hexagonal Sc2AlO (scandium aluminum oxide) (P63/mmc) by optB86b-vdW -> atomic volume 16 Å3/atom
rock-salt MgSe by PET-OMAD-S+D3(BJ) (machine-learned potential) -> isotropic average of the lattice thermal conductivity tensor at room temperature 14.19 W m⁻¹ K⁻¹, directionally averaged lattice thermal conductivity at room temperature without isotope scattering 14.79 W m⁻¹ K⁻¹
Hg5S2Se2Te (R3m) by PET-MAD-S 1.6 (machine-learned potential) -> softest optical mode frequency at q = 0 (negative if unstable) 16.65 cm^-1
tetragonal LiBaGaSb2 (lithium barium gallium antimonide) (I-4m2) by r²SCAN -> ρ_calc 5.407 g/cm³, average nearest-neighbor distance 2.950 Å, a 4.402 Å, lattice constant c 14.50 Å, mean distance d_avg of the 8 nearest atoms from the Ga site 2.941 Å
monoclinic ordered Cd0.5Hg0.5S0.75Te0.25 (Pc) by HSE -> calculated energy band gap 1.1 eV
orthorhombic intermetallic MnPtNi4 (Cmmm), uniaxial [100] strain of -1.5% by HSE12s -> calculated energy band gap 0.0 eV
In6NP5 (P3m1) by optB88-vdW (remark: doubtful: it includes the strain energy of another functional's geometry) -> heat of formation -0.1 eV/atom
rhombohedral NiSnF6 (nickel tin fluoride) (R-3), -3% strain along the [0001] axis, no transverse cell relaxation by MACE-MPA-0 (machine-learned potential) -> strain energy per atom 3.359 meV atom⁻¹, uniaxial stress (tension positive) -2.453 GPa